Computed values

1. Au2CuAg5 [I4/mmm]: MACE-MPA-0 (machine-learned potential) volume 17 Å³/atom
2. (101̄0)-oriented MgCdZnS₃ surface [P6₃mc, hexagonal], 10.3 Å thin film: DFT (PBEsol) ionization energy 4.4 eV
3. RbLiSiF6 [P312]: DD-r²SCANH theoretical widest gap near the Fermi level 13.83 eV, theoretical gap between filled and empty levels 13.83 eV
4. MgY3Cu8 [Cm], neutral Y vacancy (next to 12 Cu, 1 Mg and 3 Y), 36-atom cell: hybrid DFT (HSE06) density of states within about 0.4 eV of the Fermi level 0.473 states/eV per atom